First-principles data

Q: What does rVV10 give for FeSnPb2O6 (R-3) (R-3 order with 100% unlike pairs) (remark: doubtful)?
A: The maximum zone-centre phonon frequency ω_max of the modelled cell is 596.1 cm⁻¹ and the configurational energy (R3 ordering taken as zero) is 0.389 meV/atom.

Task: estimate the PET-MAD-S 1.6 (machine-learned potential) result for AuSnSb (P-43m, No. 215).
Answer: maximum zone-centre phonon frequency ω_max of the modelled cell 137.4 cm⁻¹ and configurational energy (F-43m ordering taken as zero) 9.106 meV/atom

Task: estimate the PET-OMat-S (machine-learned potential) result for NiRuAl3 (Cmcm, No. 63).
Answer: maximum zone-centre phonon frequency ω_max of the modelled cell 381.4 cm⁻¹ and configurational energy (Cmmm ordering taken as zero) 14.22 meV/atom

Task: estimate the DFT-r2SCAN result for Hg2MnPN4 (Fmm2, No. 42).
Answer: maximum zone-centre phonon frequency ω_max of the modelled cell 853.9 cm⁻¹ and largest single-site spin moment (m_max) 3.498 μ_B

Q: What does PET-OMat-S (machine-learned potential) give for SrCu2SiS4 (P-421m, No. 113)?
A: The maximum zone-centre phonon frequency ω_max of the modelled cell is 329.6 cm⁻¹ and the configurational energy (I-42m ordering taken as zero) is 294.4 meV/atom.

Q: What does DFT-HSE06 give for Cr2As (Fm-3m, No. 225) (remark: not the ground state; doubtful)?
A: The maximum zone-centre phonon frequency ω_max of the modelled cell is 198.2 cm⁻¹.

Task: estimate the DFT-PBEsol result for Pb2CdS2Se (C2/m).
Answer: maximum zone-centre phonon frequency ω_max of the modelled cell 232.8 cm⁻¹ and configurational energy (Imm2 ordering taken as zero) -1.784 meV/atom

Q: What does PET-OMat-S (machine-learned potential) give for Mo2CrRuN4 (P-3m1, No. 164) (P-3m1 order with 9% unlike pairs)?
A: The maximum zone-centre phonon frequency ω_max of the modelled cell is 591.8 cm⁻¹ and the energy measured from that of the P-3m1 ordering with an unlike-pair fraction of 18% is 92.44 meV/atom.

Q: What does SevenNet-l3i5 (machine-learned potential) give for MnCu5Al (P4/mmm, No. 123) (remark: not the ground state)?
A: The maximum zone-centre phonon frequency ω_max of the modelled cell is 341.4 cm⁻¹.

Task: estimate the PET-OMat-S (machine-learned potential) result for Na2AgAuTe2 (Amm2, No. 38).
Answer: maximum zone-centre phonon frequency ω_max of the modelled cell 155.2 cm⁻¹ and configurational energy (P-6m2 ordering taken as zero) 2.703 meV/atom

Q: What does MACE-MPA-0 (machine-learned potential) give for AgGa6Sn (Amm2, No. 38)?
A: The maximum zone-centre phonon frequency ω_max of the modelled cell is 136.4 cm⁻¹.

Task: estimate the CHGNet 0.3.0 (machine-learned potential) result for La2MnO4 (Fmmm).
Answer: maximum zone-centre phonon frequency ω_max of the modelled cell 678.6 cm⁻¹

Task: estimate the MACE-MPA-0 (machine-learned potential) result for MgPd2Si2 (Cmcm).
Answer: maximum zone-centre phonon frequency ω_max of the modelled cell 346.0 cm⁻¹

Q: What does PET-OMAD-S (machine-learned potential) give for Ag2ZnAsSeS3 (Cm, No. 8) (Cm order with 50% unlike pairs)?
A: The maximum zone-centre phonon frequency ω_max of the modelled cell is 357.4 cm⁻¹ and the configurational energy (P1 ordering taken as zero) is -8.747 meV/atom.

Q: What does PET-OMAD-S (machine-learned potential) give for NbIrCuAl (P-43m, No. 215)?
A: The maximum zone-centre phonon frequency ω_max of the modelled cell is 333.3 cm⁻¹ and the configurational energy (F-43m ordering taken as zero) is 31.55 meV/atom.

Task: estimate the SevenNet-0 (machine-learned potential) result for Au3NbTe4 (Ima2, No. 46).
Answer: maximum zone-centre phonon frequency ω_max of the modelled cell 180.9 cm⁻¹ and configurational energy (P-43m ordering taken as zero) 98.88 meV/atom

Task: estimate the rev-vdW-DF2 result for P (Pa-3, No. 205).
Answer: maximum zone-centre phonon frequency ω_max of the modelled cell 741.1 cm⁻¹

Task: estimate the SevenNet-0 (machine-learned potential) result for HfSn2SiO8 (Pmmm, No. 47).
Answer: maximum zone-centre phonon frequency ω_max of the modelled cell 821.3 cm⁻¹

Task: estimate the PET-OMAD-S+D3(BJ) (machine-learned potential) result for Li2CdGeSe2Te2 (Aem2, No. 39).
Answer: maximum zone-centre phonon frequency ω_max of the modelled cell 455.6 cm⁻¹ and configurational energy (Fmm2 ordering taken as zero) 86.97 meV/atom

Task: estimate the MACE-MPA-0 (machine-learned potential) result for Ba2PbSe4 (I4/mmm, No. 139).
Answer: maximum zone-centre phonon frequency ω_max of the modelled cell 185.1 cm⁻¹

Q: What does PET-OMat-S (machine-learned potential) give for BiSb3Te6 (C2/m) (C2/m order with 47% unlike pairs)?
A: The maximum zone-centre phonon frequency ω_max of the modelled cell is 139.4 cm⁻¹ and the configurational energy (Imm2 ordering taken as zero) is 6.096 meV/atom.

Q: What does MACE-MPA-0+D3(BJ) (machine-learned potential) give for KLaZrSnO6 (P-421m, No. 113)?
A: The maximum zone-centre phonon frequency ω_max of the modelled cell is 745.7 cm⁻¹ and the configurational energy (I-4 ordering taken as zero) is 10.57 meV/atom.

Q: What does PET-OMat-S+D3(BJ) (machine-learned potential) give for Na2MnSnTe4 (P-4) (remark: doubtful: it relaxed to a cell whose proportions differ from the given one's by over 8%)?
A: The maximum zone-centre phonon frequency ω_max of the modelled cell is 230.0 cm⁻¹.

Task: estimate the PET-OMAD-S (machine-learned potential) result for Nb2MoO6 (P-31c, No. 163).
Answer: maximum zone-centre phonon frequency ω_max of the modelled cell 750.0 cm⁻¹ and energy measured from that of the P-31m ordering with an unlike-pair fraction of 67% -109.5 meV/atom

Task: estimate the MACE-MPA-0 (machine-learned potential) result for CsTl2OCl (P4/mbm, No. 127).
Answer: maximum zone-centre phonon frequency ω_max of the modelled cell 205.3 cm⁻¹

Q: What does SevenNet-l3i5 (machine-learned potential) give for ThRhAs (P-42m, No. 111)?
A: The maximum zone-centre phonon frequency ω_max of the modelled cell is 211.0 cm⁻¹ and the configurational energy (F-43m ordering taken as zero) is 367.8 meV/atom.

Task: estimate the PET-OMat-S (machine-learned potential) result for RbLiIrCl6 (P-31m, No. 162).
Answer: maximum zone-centre phonon frequency ω_max of the modelled cell 320.5 cm⁻¹ and configurational energy (P312 ordering taken as zero) 179.2 meV/atom

Q: What does PET-OMAD-S (machine-learned potential) give for Na2AgBiS4 (P4/n, No. 85) (P-4 order with 33% unlike pairs)?
A: The maximum zone-centre phonon frequency ω_max of the modelled cell is 330.9 cm⁻¹.

Q: What does DFT-PBEsol give for rock-salt MgSe (Fm-3m)?
A: The maximum zone-centre phonon frequency ω_max of the modelled cell is 329.2 cm⁻¹.

Q: What does PET-MAD-S 1.6+D3(BJ) (machine-learned potential) give for Rb2I3BrF2 (Cmcm, No. 63) (Amm2 order with 50% unlike pairs)?
A: The maximum zone-centre phonon frequency ω_max of the modelled cell is 308.2 cm⁻¹ and the configurational energy (I4mm ordering taken as zero) is -5.156 meV/atom.

Q: What does PET-OMat-S (machine-learned potential) give for Na2CdSiSeS3 (P2, No. 3)?
A: The maximum zone-centre phonon frequency ω_max of the modelled cell is 505.9 cm⁻¹ and the configurational energy (Cm ordering taken as zero) is -0.539 meV/atom.

Task: estimate the DFT-PBEsol result for NbGaF3 (Pm-3m, No. 221).
Answer: maximum zone-centre phonon frequency ω_max of the modelled cell 446.0 cm⁻¹